Calculated properties

At the HISS level, monoclinic Zr₄Ga₂BC (space group No. 10) (remark: doubtful: it includes the strain energy of another functional's geometry) shows a formation energy referenced to the R3̄m phases of Zr₂GaC and Zr₂GaB of -6.383 meV per atom.